Crystal	Symmetry	System	Theory	Result
BeSe	#216	stretched along [100], otherwise unconstrained	r2SCAN meta-GGA	true axial stress σ_t under 15% tensile strain 16.7 GPa; true axial stress σ_t under 17.5% tensile strain 19.3 GPa; true axial stress σ_t under 20% tensile strain 21.7 GPa; true axial stress σ_t under 22.5% tensile strain 24.1 GPa; true axial stress σ_t under 25% tensile strain 26.2 GPa; true axial stress σ_t under 27.5% tensile strain 28.2 GPa
InP	#216	ordered substitutional alloy with Ga occupying 1/8 of the In sites, cell formula In7GaP8, SG F-43m, charge 0, tensile axis [111], other σ_ij = 0	DFT (PBEsol)	true axial stress σ_t under 14.3% tensile strain 12.0 GPa; true axial stress σ_t under 15% tensile strain 12.0 GPa; true axial stress σ_t under 15.6% tensile strain 11.9 GPa; true axial stress σ_t under 16.2% tensile strain 11.7 GPa; true axial stress σ_t under 17.5% tensile strain 11.3 GPa
NiGe	#62	MnP prototype, b < a < c setting, [100] tensile loading, other stresses relaxed to zero	r2SCAN meta-GGA	true axial stress σ_t under 1% tensile strain 1.40 GPa; true axial stress σ_t under 2.5% tensile strain 2.60 GPa; true axial stress σ_t under 5% tensile strain 4.81 GPa; true axial stress σ_t under 7.5% tensile strain 6.71 GPa; true axial stress σ_t under 10% tensile strain 8.11 GPa; true axial stress σ_t under 12.5% tensile strain 9.54 GPa
TiSi2	#63	C49-type, a < c < b, tensile loading in the [001] direction, all other stress components zero	r2SCAN meta-GGA	true axial stress σ_t under 1% tensile strain 2.79 GPa; true axial stress σ_t under 2.5% tensile strain 6.85 GPa; true axial stress σ_t under 5% tensile strain 13.1 GPa; true axial stress σ_t under 7.5% tensile strain 18.4 GPa; true axial stress σ_t under 10% tensile strain 21.6 GPa; true axial stress σ_t under 12.5% tensile strain 24.3 GPa